## CH₃CHCH₃ adsorbed on the Si/Ti-terminated Ti₅Si₃(0001) surface
rev-vdW-DF2 results
remark: this method missed its lab check; the program warned about an electronic state
formation energy relative to CH₄(g) and H₂(g): 0.42 eV

## CCHCHCHC adsorbed on the Al/Ru-terminated RuAl(110) surface
r2SCAN+rVV10//rev-vdW-DF2 results
remark: the same calculation in rev-vdW-DF2 missed its lab check; the slab's lower magnetic state isn't used
formation energy relative to CH₄(g) and H₂(g): 5.21 eV

## substitutional H on an O site in amorphous tin zinc oxide (Sn/Zn = 1/2), averaged over sites, Fermi level at EC, chemical potentials from ½O₂ and ½H₂
HSE06 (relaxed in HSE06) results
remark: a learned potential made the glass; not checked against measurements
formation energy at charge +1: 3.21 eV

## interstitial H near the interface of Al2O3 on In-terminated InAs(001), 1.0 Å into the InAs from interface 2, the lower cation-terminated (001) face of InAs against Al2O3, bonded to 1 O at charge +1, bonded to 1 In at charge -1, Fermi level at the VBM of InAs, against H2 molecules
HSE06 hybrid DFT results
remark: one site in one model; not converged with the cell's size; its depth differs with its charge; not checked against measurements
formation energy of the defect with charge q = -1: 1.53 eV

## F_O in a-InGaZnO₄, O site, originally CN = 3 with r(O–In) = 2.05, 2.06, 2.12 Å, EC − EF = 0, w.r.t. ½F₂ and ½O₂
HISS results
remark: a learned potential made the glass; not checked against measurements; one site in one model; includes a lasting rearrangement of the glass
formation energy at charge -1: 1.10 eV

## CH2OH adsorbed on Rh(211) precovered with 5.6 Cl per nm², 1.07 nm² cell
r2SCAN+rVV10//rev-vdW-DF2 results
remark: the same calculation in rev-vdW-DF2 missed its lab check on clean surfaces; the slab's lower magnetic state isn't used
formation energy taking CH₄(g), H₂O(g) and H₂(g) as reference states: 1.02 eV
adsorption energy relative to that on the clean surface (positive = destabilized): 0.49 eV

## one extra H2O molecule (intact or dissociated into two OH groups) in amorphous In-Ga-Zn-O (In:Ga:Zn = 2:1:2), averaged over void-adjacent sites, EF at the CBM, relative to H₂O(g)
HSE06 hybrid DFT results
remark: a learned potential made the glass; not checked against measurements, and a related check on crystals missed; without dispersion
defect formation energy in charge state 0, two-hydroxyl configuration: -0.75 eV

## Zn on Si's site near the interface of amorphous SiO2 on amorphous InGaZnO4 (model 2), 0.9 Å into the amorphous SiO2 from interface 2, at a site bonded to 4 O, Fermi level at the VBM of amorphous InGaZnO4, against hcp Zn and Si
HSE06 hybrid DFT results
remark: one site in one model; includes a wider rearrangement of the stack; not converged with the cell's size; a hybrid's energy for a metal is a doubtful reference; not checked against measurements
formation energy of the defect with charge q = -2: 9.72 eV

## CH adsorbed on Al-terminated γ-TiAl(110) precovered with 15.3 Al per nm², surface cell area 1.37 nm²
rev-vdW-DF2 results
remark: this method missed its lab check on clean surfaces
formation energy relative to CH₄(g) and H₂(g): 1.11 eV
adsorption energy relative to that on the clean surface (positive = destabilized): 0.42 eV

## cyclo[C(CH₃)CH₂CH₂CHCH] adsorbed on Si-terminated ZrSi₂(021) (axes c < a < b)
rev-vdW-DF2 results
remark: this method missed its lab check
formation energy relative to CH₄(g) and H₂(g): 4.55 eV

## N(CH3)2 adsorbed on Si-terminated NbSi2(10-12) precovered with 13.7 Si per nm², 1.53 nm² cell
RPBE//rev-vdW-DF2 results
remark: the same calculation in rev-vdW-DF2 missed its lab check on clean surfaces; the surface itself rearranges; the layer rearranges into a higher form than its reference, and a lower one may exist; the layer has a lower arrangement that the search missed
formation energy taking CH₄(g), NH₃(g) and H₂(g) as reference states: 1.70 eV
adsorption energy relative to that on the clean surface (positive = destabilized): -0.05 eV

## an O vacancy holding one H in amorphous In-Sb oxide (In:Sb = 5:1), mean over sites, Fermi level at the conduction band minimum, against ½O2 and ½H2
HSE06 hybrid DFT results
remark: a learned potential made the glass; not checked against measurements; some of its traps are shallow in r2SCAN, and may ionise in a larger cell
formation energy at charge -1: 4.24 eV

## SiN(C(CH₃)(NCH₃))(CH₃) adsorbed on the mixed Co/Si-terminated CoSi₂(110) surface
r2SCAN+rVV10//rev-vdW-DF2 results
remark: the same calculation in rev-vdW-DF2 missed its lab check
formation energy ΔEf with respect to gaseous CH₄, NH₃, SiH₄ and H₂: 2.62 eV

## interstitial O atom in the vicinity of the a-HfO₂/a-InGaZnO₄ interface, 6.9 Å into the amorphous InGaZnO4 from interface 2, bonded to 1 In + 1 O + 1 Zn at charge 0, bonded to 1 Ga + 3 Zn at charge -2, Fermi level at the VBM of amorphous InGaZnO4, against O2 molecules
HISS results
remark: one site in one model; includes a wider rearrangement of the stack; not checked against measurements
formation energy of the defect with charge q = -1: 3.77 eV

## single C atom bound to the Si-terminated tetragonal WSi₂(112) slab already carrying 4.8 F adatoms per nm², surface cell area 1.24 nm²
rev-vdW-DF2 results
remark: this method missed its lab check on clean surfaces; the surface itself rearranges
formation energy relative to CH₄(g) and H₂(g): 2.28 eV
adsorption energy relative to that on the clean surface (positive = destabilized): 0.14 eV

## SiH2I adsorbed on Co/Si-terminated CoSi(100) precovered with 3.2 Me-amd per nm², 1.56 nm² cell, Me-amd: N,N'-dimethylacetamidinate
r2SCAN+rVV10//rev-vdW-DF2 results
remark: the same calculation in rev-vdW-DF2 missed its lab check on clean surfaces; the layer has a lower arrangement that the search missed; the slab's lower magnetic state isn't used
formation energy taking SiH₄(g), HI(g) and H₂(g) as reference states: -1.72 eV

## AlH2(N(CH3)3) adsorbed on Al/Cu-terminated η2-CuAl(001) (axes b < c < a)
rev-vdW-DF2 results
remark: this method missed its lab check
E_f (vs. Al(s), CH₄(g), NH₃(g), H₂(g)): 0.90 eV

## O vacancy near the interface of HfO₂/SiO₂ on Si(001), 0.8 Å into the amorphous SiO2 from interface 3, the second interface of SiO2 with HfO2, at a site bonded to 2 Hf + 1 Si, Fermi level at the VBM of Si, against O2 molecules
HISS results
remark: one site in one model; not checked against measurements
formation energy of the defect with charge q = +1: 6.14 eV

## NiCl adsorbed on the I-precovered (5.2 nm⁻²), Ni/Si-terminated NiSi(111) surface, surface cell area 1.16 nm²
RPBE//rev-vdW-DF2 results
remark: the same calculation in rev-vdW-DF2 missed its lab check on clean surfaces; the layer rearranges into a higher form than its reference, and a lower one may exist
formation energy relative to Ni(s), HCl(g) and H₂(g): -0.68 eV
adsorption energy relative to that on the clean surface (positive = destabilized): 0.93 eV

## SiH₃* on C₆H₆-precovered Si-terminated t-MoSi₂(112) (1.8 C₆H₆ per nm²), surface cell area 1.65 nm²
optB88-vdW//rev-vdW-DF2 results
remark: the same calculation in rev-vdW-DF2 missed its lab check on clean surfaces; an adsorbed state may be short-lived
formation energy relative to SiH₄(g) and H₂(g): -0.64 eV

## further Si atom added to Mo(110) with an existing Si coverage of 11.4 atoms nm⁻², surface cell area 1.75 nm²
optB88-vdW//rev-vdW-DF2 results
remark: the same calculation in rev-vdW-DF2 missed its lab check on clean surfaces
formation energy relative to SiH₄(g) and H₂(g): -0.64 eV

## V_Si near the SiO₂/Si₀.₅Ge₀.₅(001) interface (Si₀.₅Ge₀.₅ strain-relaxed), 1.8 Å into the Si0.5Ge0.5 from interface 2, at a site bonded to 1 Ge + 1 O + 2 Si, Fermi level at the VBM of Si0.5Ge0.5, against Si
HISS results
remark: one site in one model; not converged with the cell's size; not checked against measurements
formation energy of the defect with charge q = 0: 3.20 eV
formation energy of the defect with charge q = -1: 3.61 eV

## V_Si near the interface of SiO₂ on the polar faces of 4H-SiC, model 4, 6.4 Å into the 4H-SiC from interface 2, the C face, (000-1), of 4H-SiC against SiO2, at a site bonded to 4 C, Fermi level at the VBM of 4H-SiC, against Si
HSE06 hybrid DFT results
remark: one site in one model; the defect moves or rebonds away from this site; not checked against measurements
formation energy of the defect with charge q = +2: 4.11 eV
formation energy of the defect with charge q = +1: 5.35 eV

## oxygen interstitial defect in amorphous In-Ga-Zn oxide of metal composition In:Ga:Zn = 1:3:6, site hosting a peroxo group at defect charge 0, each O bound to two Zn (1.96, 1.98 Å for one and 2.01, 2.07 Å for the other), Fermi level at the bottom of the conduction band, with respect to 1/2 O₂
DD-PBE0 results
remark: a learned potential made the glass; not checked against measurements, and a related check on crystals missed; a single hole may be bound too weakly; one site in one model
formation energy at charge -1: -0.36 eV